Re$_{3}$S$_{5}$Se (P3m1) | rev-vdW-DF2 (remark: doubtful: it relaxed to a cell whose proportions differ from the given one's by over 8%) | calculated E$_{gap}$ 0.00 eV